DFT results

Formula  Space group  System  Theory  Remark  Result
diamond cubic silicon  -  (S_Si–Vac_Si) defect complex, charge +1, spin 1/2, about Cs symmetry, nucleus: Si with 4 Si at 2.35 to 2.36 Å, 5.92 Å from the atom with the most spin, mean of 2 alike  r²SCAN on HSE06 geometries  the isotropic part lacks core polarization  isotropic ²⁹Si hyperfine coupling a -12.6 MHz; axial ²⁹Si hyperfine coupling b (A∥ = a + 2b) -2.05 MHz
S vacancy with added 2 F near the interface of amorphous SiO2 on monolayer MoS2  -  at a depth of 1.5 Å in single-layer MoS2 from interface 1  r²SCAN+rVV10  one site in one model; one charge is only metastable; a nearby site is lower; a lower state of another sort isn't counted; the same calculation in HSE06 missed its lab check  transition level above valence band of monolayer MoS2 (+2/0) -0.21 eV; transition level above valence band of monolayer MoS2 (+1/0) -0.27 eV
C54 TiSi2(001) / 4 atomic planes of hcp Ru(0001) / C54 TiSi2(001) junction  -  listed from the bottom up, matched at 1:3:1 surface cells, strained by up to 1.4%, close-packed rows parallel, with a the shortest axis and c the longest  r2SCAN meta-GGA  an idealized interface  interlayer spacing (between the lower TiSi2 and the Ru) 2.06 Å; shortest Si-Ru distance (between the lower TiSi2 and the Ru) 2.36 Å; shortest Ti-Ru distance (between the lower TiSi2 and the Ru) 2.58 Å
cubic rhodium aluminide  Pm-3m, #221  C bound to the Rh vacancy, C adjacent to 4 Al and 1 Rh  r2SCAN meta-GGA  -  Bader charge of C -2.34 e; Bader volume of C 15.1 Å³